DFT results

L21 Ru2TiAl by PBEsol with the coupling to phonons -> Sommerfeld coefficient γ 13.03 mJ/(mol K²)
Ca2PaSi6 in P-3m1 by PBEsol with the coupling to phonons -> Sommerfeld coefficient γ 24.04 mJ/(mol K²)
hexagonal Ir2Pt7B in P-6m2, no. 187 by PBEsol with the coupling to phonons -> Sommerfeld coefficient γ 52.90 mJ/(mol K²)